Calculations on SrLa$_{2}$IrO$_{6}$ [P2$_{1}$/c, no. 14] with hybrid DFT (HSE06) yield a computed band gap of 1.6 eV.
Calculations on Cr$_{7}$ThTiSn$_{8}$As$_{7}$O$_{48}$ [C2, no. 5] with r2SCAN+U (remark: the magnetic order is undecided) yield a largest atomic moment of 2.43 μB, a magnetisation of 0.05 T and a lead of parallel spins over the best other order of -0.5 meV per magnetic atom.
With DFT (r2SCAN), we obtain for AgRh$_{2}$F$_{7}$ [Imma, no. 74] a formation energy of -1.6 eV per atom.
With r2SCAN+rVV10, we obtain for Sc$_{5}$N$_{7}$ [P4/mmm, no. 123] a net magnetic moment of 0.0 μB per atom.